Compound; Symmetry; Method; Remark; Mixing energy relative to MgGeO3 and MgSnO3 in the Cmcm structure [meV/atom]
monoclinic GeMg2O6Sn; C2/m, no. 12; r²SCAN-L; doubtful: the cell and its end members may not have kept one structure; 10.30